First-principles data

| crystal | case | method | remark | segregation energy relative to a substitutional site in bulk Al (negative = favorable segregation) [eV] |
|---|---|---|---|---|
| silicon at a Σ = 19 (331)[11̄0] symmetrical tilt boundary in an fcc aluminum bicrystal | solute on the most highly compressed Al site, 0.87 nm² of boundary per solute atom | DFT-r2SCAN | this method missed its lab check | -0.04 |